Calculated properties

zirconium mononitride (space group Fm-3m), boron atoms randomly occupying nitrogen lattice sites, 24% of N sites, equivalent to 12.0 per 100 total lattice sites
functional: GGA-PBEsol
typical distance from B to the nearest B: 3.28 Å
typical distance from B to the nearest N: 3.24 Å
typical distance from B to the nearest Zr: 2.31 Å
typical distance from N to the nearest N: 3.21 Å
typical distance from N to the nearest Zr: 2.28 Å
typical distance from Zr to the nearest Zr: 3.22 Å